First-principles data

Tl3AsSe2S [Cm]; DFT-LDA (remark: doubtful: it includes the strain energy of another functional's geometry); energy of mixing from Tl3AsSe3 and Tl3AsS3 in the R3m structure 2.625 meV/atom